Simulation summary

Task: estimate the r²SCAN result for the C11b MoSi2(110) / 2 atomic planes of rock-salt TiN(001) / C11b MoSi2(110) junction (listed from the bottom up, matched at 6:12:6 surface cells, strained by up to 2.5%, each crystal's close-packed rows turned from the last one's by 3° then 3°) (remark: an idealized interface).
Answer: net Bader charge per unit area on the bottom MoSi2 layer -1.4 e/nm², TiN net Bader charge per unit interface area 2.8 e/nm² and net charge per unit area of the upper MoSi2 from Bader analysis -1.4 e/nm²